DFT results

OH/H-terminated Si<sub>0.5</sub>Ge<sub>0.5</sub>(100) (OH on Si and H on Ge of each dimer, alternating sides along the row), Cl atom (in Cl3Si; bonded to Si; one of 3 alike) of reacted SiHCl3 (split into Cl3HOSi (with OH from the slab, with no bond to the surface) and H (on Si)), adsorption density 0.82 nm⁻² by PBEsol ΔSCF on r2SCAN+rVV10 geometries (remark: not checked against measurements; one random arrangement of the alloy; other products may be lower) => Cl 2p3/2 binding energy minus that of Cl bonded to Si in gaseous SiHCl<sub>3</sub> -1.72 eV
hydroxylated m-HfO<sub>2</sub>(-111) with 2.3 terminal OH, 2.3 bridging OH and 2.3 H<sub>2</sub>O per nm², Cl atom (bonded to Hf, and to Hf of the surface) of intact adsorbed HfCl4, adsorption density 0.76 nm⁻² by PBEsol ΔSCF on r2SCAN+rVV10 geometries (remark: not checked against measurements; a bond of the surface opens) => Cl 2p3/2 binding energy minus that of Cl bonded to Hf in gaseous HfCl<sub>4</sub> -2.16 eV
bare α-Al2O3(0001), Cl atom (bonded to Al of the surface) of the adsorbed product of the step SiCl3* → SiCl2* + Cl* (earlier: Si2Cl6 dissociates at its bond to SiCl3; SiCl3 = trichlorosilyl), coverage 0.73 per nm² by HSE06 ΔSCF on r2SCAN+rVV10 geometries (remark: not checked against measurements; the product may have lower forms) => Cl 2p3/2 binding energy minus that of Cl bonded to Si in gaseous Si<sub>2</sub>Cl<sub>6</sub> -2.85 eV